Calculated properties

BN (F-43m), Fe on B's site, charge 0, spin 5/2, about Td symmetry, nucleus: B with 4 N at 1.56 Å, 3.61 Å from the atom with the most spin, mean of 6 alike / hybrid DFT (HSE06) (remark: in a test radical the isotropic part was over 25% off the all-electron value) / isotropic ¹¹B hyperfine coupling constant: -0.03 MHz / dipolar hyperfine coupling T of ¹¹B (A∥ = a_iso + 2T): 0.53 MHz